First-principles data

Ga3AsSeS2 (Cm)
functional: rev-vdW-DF2
remark: doubtful: the gap is so narrow that the bands may be inverted
me*: 0.36 mₑ

Rb₂BaZn₂S₄ (P1)
functional: BLYP
remark: doubtful: it includes the strain energy of another functional's geometry
formation energy: -1.34 eV atom⁻¹

NiPtPd₄Au₂ (I4/mmm)
functional: PET-OMat-S (machine-learned potential)
bulk elastic modulus: 166 GPa

TiWCSi (R3m), (0001) in-plane biaxial strain of +1.2%
functional: PET-MAD-S 1.6 (machine-learned potential)
volume per atom: 13.1 Å³/atom

NiAuZn₁₀ (Imm2)
functional: PET-OMat-S (machine-learned potential)
lowest optical phonon frequency at Γ (imaginary shown as negative): 59.03 cm^-1

AuBF5 (P4/n)
functional: rVV10
formation energy: -2.02 eV atom⁻¹

Fe₇Co₃ (P3m1)
functional: MEAM (force field)
bulk elastic modulus: 188 GPa

Sc₇Ge₂Te₂ (Imm2)
functional: r²SCAN
formation energy: -0.92 eV atom⁻¹